formula; symmetry; case; method; remark; result
CH3CH2I* → C2H5* + I*, Ru(0001), 3.1 Me-amd nm⁻² precoverage; -; 1.59 nm² cell, Me-amd: N,N'-dimethylacetamidinate; rev-vdW-DF2; -; "C-I distance in the transition state (breaking bond) 2.71 Å; magnitude of the transition state's imaginary frequency (rigid slab) 58 cm-1; net Bader charge on the adsorbate in the transition state -0.25 e; zero-point correction to the forward barrier -0.02 eV"
silicon (100)-(2×1) with a single bromine on each dimer atom; -; "etch step (*Si)2SiBr2 + Br2(g) → (*Si)SiBr3 + *SiBr (Br2 breaking the Si-Si back bond; once the site has reacted with 1 Br2), 1.18 nm² cell"; HSE06-D3(BJ)//r2SCAN+rVV10 with a ωB97M-V cluster correction; "r2SCAN+rVV10 missed its lab check on barriers; a higher saddle may lie on the way; a lower path may exist; includes the strain of a crowded layer; one ligand starts as a bridge to another atom; other bonds change too; the saddle covers only a later part of the step"; "activation barrier (from the adsorbed state) 1.36 eV; transition-state energy (relative to the separated reactants) 1.03 eV; overall barrier (largest rise from any state to a later one) 1.36 eV"
α-cristobalite SiO2(101) with 4.9 single silanols per nm²; -; band of the Si-O stretch of OH bonded to Si and Zr (one mode per cell) at the reacting site before the step Zr-O-H* + HfCl4 → Zr-O-HfCl3* + HCl (earlier: ZrCl4 binds at O-H and loses Cl as HCl, then H2O replaces the grafted group's Cl with OH, releasing HCl (three times)), 1.6 nm² cell; rev-vdW-DF2; -; mean length of the stretching bonds 1.679 Å
the reactant complex of the gas-phase reaction Mo(cyclo[CH2CHCHCHCHCHCH])(CO)2 + Si(CH3)(OSiH3)3 → Mo(cyclo[CH2CHCHCHCHCHCH])(Si(OSiH3)3)(CH3)(CO)2; -; "singlet; second reactant: a molecular model of a methyl; surface modeled: a low-k organosilicate"; ωB97X-D3(BJ); -; "C-Si Mayer bond order (additional bond between the two reactants) 0.13; total Hirshfeld charge on the first reactant's atoms 0.24 e"
protonolysis reaction TaF3I2(g) + HI(g) → TaF2I3(g) + HF(g); -; -; ωB97M-V//ωB97X-D3(BJ); "this method missed its lab check on activation energies; the saddle lies below the separated products"; activation enthalpy at 298 K (from separated reactants, singlet path) 43.4 kJ/mol
gaseous SnMe3(NHMe); -; name: trimethyl(methylamido)tin; binary-encounter-Bethe (BEB) theory on G0W0 levels//ωB97X-D3(BJ); not checked against measurements; "total electron-impact ionization cross section at 70 eV 20.0 Å²; total electron-impact ionization cross section at 100 eV 19.1 Å²; total electron-impact ionization cross section at 200 eV 14.8 Å²; total electron-impact ionization cross section at 500 eV 8.47 Å²; total electron-impact ionization cross section at 1000 eV 5.08 Å²"
BPSG oxide with atomic ratios B/Si = 3/14 and P/Si = 2/14 (simulation cell Si28B6P4O75); -; reaction P=O + H2 → P(H)-OH of one molecule with one P=O bond, at one 1.46 Å bond picked for a low transition state, with the attacked P bonded to O at 1.46, O at 1.56, O at 1.57 and O at 1.58 Å, and the double bond's O to 1 P; r2SCAN+rVV10; "the glass is a bond-switching model; the highest of 2 saddles"; computed gap of the cell at Γ (at the transition state) 5.27 eV
a free-standing (111) film of 5 cation layers cut from cubic (fluorite, Fm-3m) CeO2; -; with 3 HCl taken up on each face per 51 Å² cell; r2SCAN+rVV10; not checked against measurements; "spacing between cation layers 1 and 2 (counted from the surface, mean of both faces) 3.135 Å; spacing between cation layers 2 and 3 (counted from the surface, mean of both faces) 3.132 Å"
gallium zinc oxide (amorphous, 2 Ga per 1 Zn); -; "O atom (of those within 4 Å) whose 1s level changes most at an O vacancy holding one H (charge -1; with two electrons trapped on metals)"; DFT (r2SCAN); "such values missed their lab check; a learned potential made the glass; some sites may ionize in a larger cell; some sites include a lasting rearrangement of the glass"; "size of the quadrupole coupling C_Q of ¹⁷O (mean over the 7 sites where it's bonded to 3 Ga) 5.24 MHz; size of the quadrupole coupling C_Q of ¹⁷O (mean over the 4 sites where it's bonded to 1 Ga and 2 Zn) 4.47 MHz"
α-aluminium oxide; R-3c, #167; substitutional Ir impurity at the Al site, charge +3, spin 3/2, about C3 symmetry, nucleus: Al with 6 O at 1.78 to 2.15 Å, 2.79 Å from the atom with the most spin; hybrid DFT (HSE06); -; "quadrupole coupling eQVzz/h of ²⁷Al 12.9 MHz; field-gradient asymmetry η 0.00; net spin on the atom (in its Voronoi cell) 0.001 electrons; net s spin on the atom (in its PAW sphere) -0.001 electrons; net d spin on the atom (in its PAW sphere) 0.001 electrons"
initially bare W(110), then modified (added F: 4.7 per nm²); -; recoil ejection of W from the surface, kick along the outward normal to the W atom, which has 10 W-W and 1 W-F bonds to the surface and lies 1.59 Å below the highest atom, 0.85 nm² cell at 0 K, one trajectory after a recoil of 11.67 eV; r2SCAN molecular dynamics; -; "magnetic moment within the W's atomic spheres (at 15.73 fs) 0.00 μB; magnetic moment within the W's atomic spheres (at 33.07 fs) 1.30 μB; magnetic moment within the W's atomic spheres (at 49.13 fs) 2.47 μB; magnetic moment within the W's atomic spheres (at 72.01 fs) 3.20 μB; magnetic moment within the W's atomic spheres (at 94.9 fs) 3.25 μB; magnetic moment within the W's atomic spheres (at 124.32 fs) 3.88 μB"
β-gallia; C2/m, #12; complex formed by a substitutional Mg impurity at the Ga site and a Ga self-interstitial, charge +1, spin 1/2, on the Ga site with 6 O at a mean 2.00 Å, about C1 symmetry, nucleus: Ga with 4 O at 1.82 to 2.02 Å and 1 Ga at 2.48 Å, part of the defect, 2.48 Å from the atom with the most spin; hybrid DFT (HSE06); this charge is never the stable one; "quadrupole coupling eQVzz/h of ⁶⁹Ga -28.4 MHz; field-gradient asymmetry η 0.30; net spin on the atom (in its Voronoi cell) 0.167 electrons; net s spin on the atom (in its PAW sphere) 0.039 electrons; net p spin on the atom (in its PAW sphere) 0.051 electrons; net d spin on the atom (in its PAW sphere) 0.031 electrons"
rutile stannic oxide; -; substitutional Tc impurity at the Sn site, charge +2, spin 1/2, about D2h symmetry, nucleus: O with 1 Tc at 1.89 Å and 2 Sn at 2.21 Å, 1.89 Å from the atom with the most spin, mean of 2 alike; PBEsol on HSE06 geometries; -; "isotropic ¹⁷O hyperfine coupling a 0.86 MHz; axial ¹⁷O hyperfine coupling b (A∥ = a + 2b) 1.67 MHz; quadrupole coupling eQVzz/h of ¹⁷O 2.72 MHz; net spin on the atom (in its Voronoi cell) -0.013 electrons"
indium zinc oxide (amorphous, 2 In per 1 Zn); -; "O atom (bonded to 2 In and 2 Zn; 3.59 Å from the defect) at interstitial H (charge +1; as a hydroxyl; nearest metals Zn at 2.4 Å, In at 2.6 Å, In at 2.8 Å, In at 2.8 Å and In at 3.4 Å)"; LAK on r2SCAN geometries; "such values missed their lab check; a learned potential made the glass; includes a lasting rearrangement of the glass"; quadrupole coupling C_Q of ¹⁷O -2.34 MHz
Si dangling bond (backed by two O and one Si) with added Br near the interface of SiO2 on Si0.75Ge0.25(110) strained to Si; -; 1.4 Å into the amorphous SiO2 from interface 1; HISS; "one site in one model; the site was built around H, so may be tight; a lower structure may be missing; not checked against measurements"; "binding energy (positive if bound) relative to a free Br atom (charge 0 before and after) 3.23 eV; binding energy (positive if bound) relative to a free Br atom (Fermi level at the VBM of Si0.75Ge0.25) 2.74 eV; binding energy (positive if bound) relative to a free Br atom (Fermi level at mid-gap of Si0.75Ge0.25) 3.23 eV; binding energy (positive if bound) relative to a free Br atom (Fermi level at the CBM of Si0.75Ge0.25) 3.23 eV"
near-interface O vacancy with added NH, for a-Al2O3 on a-InGaZnO4; -; 0.4 Å into the amorphous Al2O3 from interface 2; HISS; "one site in one model; the passivant doesn't stay bonded at the defect; includes a wider rearrangement of the stack; an unsure charge correction; the same calculation in HSE06 missed its lab check"; "transition level above valence band of amorphous InGaZnO4 (+6/+5) 1.37 eV; transition level above valence band of amorphous InGaZnO4 (+5/0) 2.43 eV"
a-InGaZnO (In:Ga:Zn = 1:1:4); -; "metal with a share of the trapped electrons at interstitial H (charge -1; with two electrons trapped on metals)"; HSE06 on r2SCAN geometries; "such values missed their lab check; a learned potential made the glass; most sites may ionize in a larger cell; most sites include a lasting rearrangement of the glass; most sites are probably less stable than at charge +1"; "size of the quadrupole coupling C_Q of ⁶⁷Zn (mean over 15 sites where that is Zn) 18.4 MHz; size of the quadrupole coupling C_Q of ⁶⁷Zn (lowest of 15 sites where that is Zn) 12.2 MHz; size of the quadrupole coupling C_Q of ⁶⁷Zn (highest of 15 sites where that is Zn) 31.9 MHz; scatter (1σ) of the size of the quadrupole coupling C_Q of ⁶⁷Zn (over 15 sites where that is Zn) 6.0 MHz"
an O vacancy near the interface of SiO2 on 4H-SiC(11-20); -; 5.0 Å into the amorphous SiO2 from interface 1, total charge 0, reaction: Si-Si + H2 → Si-H + H-Si; HISS + transition-state theory with a kT/h prefactor; "one path at one site in one model; not checked against measurements"; "log10 of the zero-point-corrected forward rate per second (at 125 °C) -12.3; log10 of the zero-point-corrected forward rate per second (at 400 °C) -1.8; log10 of the zero-point-corrected reverse rate per second (at 125 °C) -28.9; log10 of the zero-point-corrected reverse rate per second (at 400 °C) -11.6"
Hf substituting for Si near the interface between Si4O5N2 and Si(001); -; 1.7 Å into the amorphous Si4O5N2 from interface 2, at a site bonded to 1 N + 3 O, Fermi level at the VBM of Si, against hcp Hf and Si; hybrid DFT (HSE06); "one site in one model; a hybrid's energy for a metal is a doubtful reference; not checked against measurements"; formation energy (charge 0) -0.12 eV
monoclinic hafnium dioxide; P2_1/c, #14; complex formed by a substitutional Al impurity at the Hf site and a substitutional W impurity at the Hf site, charge 0, spin 1/2, about C1 symmetry, nucleus: O with 1 W at 2.16 Å, 2 Hf at 2.16 to 2.37 Å, 1 Al at 2.18 Å and 1 O at 2.47 Å, 2.16 Å from the atom with the most spin; DD-PBE0 on HSE06 geometries; -; "isotropic ¹⁷O hyperfine coupling a 0.41 MHz; axial ¹⁷O hyperfine coupling b (A∥ = a + 2b) -3.96 MHz; quadrupole coupling eQVzz/h of ¹⁷O 2.21 MHz; net spin on the atom (in its Voronoi cell) 0.023 electrons"
Co(0001) + 6.3 Cl/nm² (adsorbed on the bare surface); -; reaction HCl(g) → Cl(surface) + 1/2 H2(g), 0.63 nm² cell; r2SCAN+rVV10; this method missed its lab check; mean reaction energy (from zero up to this coverage) -1.70 eV
a shorted capacitor of wurtzite AlN (0001) between Ru(0001) electrodes; -; 8 cation planes thick, hcp Ru strained to fit the film, abrupt single-domain model, with 1/3 N removed for each outermost cation at its top interface, polarized away from the top interface; r2SCAN+rVV10; not checked against measurements; out-of-plane polarization in the film's middle as a share of the bulk's 102 %
germanium (100) surface in the 2×1 reconstruction with one hydrogen atom at each end of every dimer; -; "etch step (*Ge)Ge(OH)3 + HF(g) → *GeH + GeF(OH)3(g) (HF breaking the last Ge-Ge back bond; once the site has reacted with 2 H2O), 1.28 nm² cell"; r2SCAN+rVV10; -; "zero-point correction to the activation barrier (from the adsorbed state) -0.15 eV; zero-point correction to the transition-state energy (relative to the separated reactants) -0.05 eV; zero-point correction to the adsorption energy before reaction 0.1 eV"
gallium zinc oxide (amorphous, 1 Ga per 1 Zn); -; "Zn atom (with a share of the trapped electrons; neighbours O at 1.96, 2.10 and 2.13 Å; nearest metal Ga at 2.59 Å; 1.66 Å from the defect) at an O vacancy (charge 0; the missing O was bonded to 2 Ga and 1 Zn; nearest metals Ga at 1.6 Å, Zn at 1.7 Å, Ga at 2.8 Å, Zn at 3.0 Å and Ga at 3.2 Å)"; DFT (r2SCAN); "not checked against measurements; a learned potential made the glass; with the core hole its sign may differ"; "initial-state Zn 1s binding-energy shift (relative to its element's mean in the defect-free film) 0.63 eV; initial-state Zn 1s binding-energy shift (relative to the same atom without the defect) 0.45 eV"
indium zinc oxide (amorphous, 1 In per 2 Zn); -; "O atom (bonded to 4 Zn; 2.93 Å from the defect) at an O vacancy holding one H (charge +1; as H on metal; the missing O was bonded to 2 In and 2 Zn; nearest metals Zn at 1.9 Å, In at 2.3 Å, Zn at 2.6 Å, In at 2.7 Å and Zn at 3.1 Å)"; LAK on r2SCAN geometries; "such values missed their lab check; a learned potential made the glass"; quadrupole coupling C_Q of ¹⁷O -3.52 MHz
molybdenum; Im-3m, #229; Si_Mo-H_i pair, 108-site supercell, 3.62 Å apart, sharing 1 host neighbour, H beside 4 Mo; DFT (r2SCAN); not checked against measurements; binding energy (positive if they attract) 0.026 eV
reaction Ni(dmap)2* → Ni(dmap)* + dmap* on Ni/Si-terminated NiSi(111); -; dmap: 1-dimethylamino-2-propoxide; harmonic transition-state theory on optB88-vdW//rev-vdW-DF2; the same calculation in rev-vdW-DF2 missed its lab check on barriers; "log10 of the forward rate constant in s⁻¹ (200 °C) 10.0; log10 of the forward rate constant in s⁻¹ (300 °C) 10.5; log10 of the forward rate constant in s⁻¹ (400 °C) 10.8; log10 of the backward rate constant in s⁻¹ (300 °C, per site at unit coverages) 2.8"
wurtzite aluminium nitride; -; complex formed by a substitutional Mg impurity at the Al site and a substitutional Zr impurity at the Al site, charge +1, spin 1/2, about Cs symmetry, nucleus: Al with 4 N at 1.87 to 1.91 Å, 1.91 Å from the atom with the most spin, mean of 2 alike; r2SCAN on HSE06 geometries; -; "quadrupole coupling eQVzz/h of ²⁷Al 5.25 MHz; net spin on the atom (in its Voronoi cell) -0.004 electrons"
amorphous Ga-Zn oxide (Ga:Zn = 5:1); -; "Zn atom (bonded to 4 O; 3.72 Å from the defect) at an O vacancy (charge 0; the missing O was bonded to 1 Ga and 2 Zn; nearest metals Ga at 1.5 Å, Zn at 1.6 Å, Zn at 2.5 Å, Ga at 3.2 Å and Ga at 3.5 Å)"; LAK on r2SCAN geometries; "such values missed their lab check; a learned potential made the glass"; quadrupole coupling C_Q of ⁶⁷Zn -20.4 MHz
a shorted capacitor of polar (Pca21) Hf0.5Zr0.5O2 (001) between RuAl(110) electrodes; -; 8 cation planes thick, ordered alloy, CsCl-type RuAl strained to fit the film, abrupt single-domain model, polarization counted from cubic fluorite, with 1/2 O added and 1/2 H added for each outermost cation at its top interface, polarized away from the top interface; PBEsol on r2SCAN+rVV10 geometries; the same calculation in HSE06 missed its lab check; "electron barrier (interface that the polarization points away from) 1.38 eV; electron barrier (interface that the polarization points toward) 1.47 eV; hole barrier (interface that the polarization points away from) 2.66 eV; hole barrier (interface that the polarization points toward) 2.57 eV"
bare (111) surface of cubic bixbyite In2O3; -; "surface In atom (bonded to 5 O; 0.9 Å below the adsorbate-free surface's top heavy atom) beside intact adsorbed MoF6, coverage 0.56 per nm²"; HSE06 ΔSCF on r2SCAN+rVV10 geometries; "its lab check passed, but had no case like this; partly dissociated, with a bond stretched by over 18%; its calibration, in a metal, may not carry over; at best metastable, as a reacted form is lower; a bond of the surface opens"; core-level In 3d5/2 binding energy (from the vacuum level of the adsorbate-free surface, calibrated to one measured line) 449.46 eV
the reaction Co(CH2CHCH2)(CO)3* → Co(CH2CHCH2)(CO)2* + CO* on Si-terminated CoSi2(111) precovered with 16.1 Si per nm²; -; 1.49 nm² cell; harmonic transition-state theory on rev-vdW-DF2; "this method missed its lab check on clean surfaces' barriers; the barrier may be too high, as the path starts above the reactants' lowest state; only an estimate, as no saddle converged; may be too fast, as any rise to the separated fragments isn't counted"; "log10 of the forward rate constant in s⁻¹ (200 °C) 5.3; log10 of the forward rate constant in s⁻¹ (300 °C) 7.0; log10 of the forward rate constant in s⁻¹ (400 °C) 8.2; log10 of the reaction probability per collision from the gas (300 °C) -3.2"